DFT results

Mg3La4Sc (P4/mmm), (110) surface, 13.7 Å film by HSE12s (remark: doubtful: the cells may differ in a second way, such as a distortion that only some of them made, so their differences needn't come from the stated change) -> workfunction 3.03 eV
ordered HfTaSeTe2.5S0.5 (Cm) by rVV10 -> formation enthalpy -0.71 eV/atom
Nb2AlC MAX phase, O-on-C substitution, 1/8 substitution by SOGGA11 -> DOS near E_F (about ±0.4 eV) 0.395 states/eV per atom
Ti6GaC (R-3), P substituting for C, 1 in 4 by r2SCAN -> DOS near E_F (about ±0.4 eV) 0.961 states/eV per atom
intermetallic FeCoPd2 (I4/mmm), (100) surface plane, 3.7 Å slab by HSE06 (remark: doubtful: it includes the strain energy of another functional's geometry) -> γ_surf 1.74 J/m2
intermetallic CrAl7 (Fm-3m), neutral N at an interstitial site, aluminum-rich, 32 atoms/cell by HSE06 (remark: doubtful: it includes the strain energy of another functional's geometry) -> defect formation energy -0.24 eV
WMo3S4Te4 (Cm), P substituting for Te (site 4 of 4), 1 in 16 by HSE06+D3(BJ) -> calculated widest gap in the density of states around E_F 0.610 eV, calculated ε(lowest unoccupied) − ε(highest occupied) 0.000 eV
ordered W0.5Mo0.5Si0.5Ge1.5 (Cm) by vdW-DF3-opt2 -> DOS near E_F (about ±0.2 eV) 0.209 states/eV per atom